Crystal & System & Method & Remark & out-of-plane polar cation–anion displacement in cation layer 7 [Å] & out-of-plane polar cation–anion displacement in cation layer 8 [Å] & out-of-plane polar cation–anion displacement in cation layer 9 [Å] & out-of-plane polar cation–anion displacement in cation layer 10 [Å] & out-of-plane polar cation–anion displacement in cation layer 11 [Å] & out-of-plane polar cation–anion displacement in cation layer 12 [Å] \\
\hline
a shorted capacitor of tetragonal (P4mm) BaTiO3 (001) between SrO-ended SrRuO3(001) electrodes & 17 cation planes thick, ending in TiO2, at -2% biaxial strain, cubic perovskite SrRuO3 strained to fit the film, abrupt single-domain model, planes counted from the interface that the polarization points away from & r2SCAN+rVV10 & not checked against measurements & 0.15 & 0.13 & 0.15 & 0.13 & 0.15 & 0.13 \\